Calculated properties

* an SnS-type monolayer of PbTe, relaxed from a polar start: r²SCAN+rVV10 (remark: not checked against measurements; it has no polar well) shortest Pb–Te bond length for 5-coordinate Pb 3.00 Å, largest Pb–Te interatomic distance for Pb with 5 neighbours 3.27 Å